Computed values

Compound & Symmetry & System & Theory & Remark & Result \\
\hline
Sc$_{3}$Pt$_{2}$In & P4/mmm & - & HSE06 hybrid DFT & - & N(E) within ~0.2 eV of E$_{F}$ 0.410 states/eV per atom \\
BaSr2Zn & P4/mmm & - & optB88-vdW & - & N(E) within ~0.2 eV of E$_{F}$ 0.902 states/eV per atom; mean magnitude of the group velocity on the Fermi surface 3.580 10⁵ m/s \\
(110) Nb$_{2}$MoZn surface & P4/mmm & 4.6 Å thin film & r2SCAN+SOC & - & N(E) within ~0.2 eV of E$_{F}$ 1.367 states/eV per atom \\
CaCu2Al & P63/mmc & (10-10) surface, 7.3 Å film & DFT (PBEsol) & - & N(E) within ~0.2 eV of E$_{F}$ 0.603 states/eV per atom \\
(11-20) LaAuAs surface & P3m1 & 8.8 Å thin film & DFT (PBEsol) & - & N(E) within ~0.2 eV of E$_{F}$ 0.433 states/eV per atom \\
Nb3Au2 & I4/mmm & - & r2SCAN meta-GGA & - & N(E) within ~0.2 eV of E$_{F}$ 0.660 states/eV per atom \\
Co3Zn2Ge2 & R-3m & (0001) surface, 19.3 Å film & TASK & - & N(E) within ~0.2 eV of E$_{F}$ 0.546 states/eV per atom \\
V5Mo & Cmmm & - & r2SCAN meta-GGA & - & N(E) within ~0.2 eV of E$_{F}$ 1.365 states/eV per atom \\
Ti$_{4}$VN$_{4}$ & I4/m & - & r2SCAN meta-GGA & - & N(E) within ~0.2 eV of E$_{F}$ 0.433 states/eV per atom \\
Ba$_{2}$Ag & - & thin (100)-oriented layer, roughly 12 Å in thickness, outermost Ag sites occupied by Cu & HSE06 hybrid DFT & - & N(E) within ~0.2 eV of E$_{F}$ 0.850 states/eV per atom \\
ScFeSi & - & (100) film, about 10 Å thick (on the ordered crystal's own axes), with Mn for the outermost Fe & r2SCAN meta-GGA & doubtful: the cell isn't fully relaxed & N(E) within ~0.2 eV of E$_{F}$ 0.472 states/eV per atom; spin polarisation near the Fermi level -3.38 %; maximum site-projected spin moment 3.699 μ_B \\
CoMoP$_{2}$ & P6$_{3}$/mmc & - & HSE06 hybrid DFT & doubtful & N(E) within ~0.2 eV of E$_{F}$ 0.375 states/eV per atom \\
(001) HgCd$_{2}$ surface & I4/mmm & 17.3 Å thin film & TASK & doubtful & N(E) within ~0.2 eV of E$_{F}$ 0.400 states/eV per atom \\
(110) Nb$_{2}$W$_{2}$Mo surface & Fmm2 & 7.8 Å thin film & r2SCAN meta-GGA & - & N(E) within ~0.2 eV of E$_{F}$ 0.875 states/eV per atom \\
(11-20) Ti$_{2}$AgCu$_{3}$ surface & P3m1 & 5.4 Å thin film & vdW-DF2 & - & N(E) within ~0.2 eV of E$_{F}$ 0.962 states/eV per atom \\
SrNi2Si2 & I4/mmm & (101) surface, 11.2 Å film & HSE06 hybrid DFT & - & N(E) within ~0.2 eV of E$_{F}$ 0.428 states/eV per atom \\